Simulation summary

crystal & symmetry & theory & remark & mixing energy relative to BeTe and BeSe in the F-43m structure [meV atom⁻¹] \\
\hline
Be4Te3Se & P-43m, cubic & WC & doubtful: it includes the strain energy of another functional's geometry & 26.04 \\
Be4TeSe3 & P-43m, cubic & PET-OMAD-S+D3(BJ) (machine-learned potential) & - & 29.97 \\